Calculated properties

## Cs4Rb2SbP (space group P-6m2)
r²SCAN results
electron effective mass m*: 0.19 m0